## Al₃Ga₄Sb₂As₅ [#44]
LAK results
mh* (harmonic average over directions): 0.209 m₀

## Al₅Co₄Mn [#123]
SevenNet-0 (machine-learned potential) results
remark: without LO-TO splitting
maximum zone-center phonon frequency (no LO-TO splitting): 355 1/cm